{"compound": "zinc-blende aluminum phosphide", "space_group": "F-43m, no. 216", "method": "B3LYP", "calculated direct band gap [eV]": 4.38, "D_calc [g cm⁻³]": 2.29, "energy above the lowest-energy combination of other phases [meV/atom]": -800, "experiment": "smallest direct gap 3.62 eV (zincblende, 300 K, excitonic gap, photoluminescence), density 2.42 g/cm³"}